Calculated properties

uncovered Ru(0001) vs. NH2/NH-terminated amorphous Si3N4 (4.3 and 4.3 per nm² respectively), initial uptake of bis(ethylcyclopentadienyl)ruthenium after the inhibitor chlorotrimethylsilane (100 Pa; a full layer wherever it stays), precursor supplied at 10 Pa; transition-state theory on r²SCAN+rVV10 (no better than guessing on published processes) (remark: this method missed its lab check on sticking probabilities; first steps on ideal surfaces, not a film's selectivity; one patch of a glass that a learned potential made; the slab has a lower form; this approach missed its lab check on selectivity; uptake on Ru(0001) may be too high; uptake on Si3N4 is rough); base-10 logarithm of the uptake rate on Ru(0001) relative to Si3N4 at 150 °C: 24.2; base-10 logarithm of the uptake rate on Ru(0001) relative to Si3N4 at 250 °C: 20.6; base-10 logarithm of the uptake rate on Ru(0001) relative to Si3N4 at 350 °C: 18.1